Simulation summary

[HISS] interstitial H near the interface of nitrided SiO2 on the polar faces of 4H-SiC, 0.2 Å into the amorphous SiO2 from interface 2, the C face, (000-1), of 4H-SiC against nitrided SiO2, bonded to 1 N at charge +1, bonded to 1 C at charge -1 (remark: one site in one model; a metastable level in HSE06; includes a wider rearrangement of the stack; its rebonding leaves an atom further out short of a bond; the same calculation in HSE06 missed its lab check): thermodynamic transition level ε(+1/0) relative to the 4H-SiC valence band maximum = 1.91 eV, thermodynamic transition level ε(0/-1) relative to the 4H-SiC valence band maximum = 1.92 eV